When Ti5Bi3 (No. 193) is calculated with GGA-PBEsol (remark: the magnetic order is undecided), the site magnetic moment (max.) is 0.29 μB, the J_s is 0.08 T, the spin polarization ratio at the Fermi energy (absolute value) is 15 % and the min(E_non-FM) − E_FM is 2 meV per magnetic atom.
When LaMn2Al2B (No. 123) is calculated with GGA-PBE, the site magnetic moment (max.) is 1.35 μB, the J_s is 0.00 T, the spin polarization ratio at the Fermi energy (absolute value) is 0.0 % and the min(E_non-FM) − E_FM is -1 meV per magnetic atom.